DFT results

We ran DFT (PBE) on the (100) surface of AlAs3In2 (#119) (6.4-Å-thick slab) and found that its electron affinity is 4.61 eV.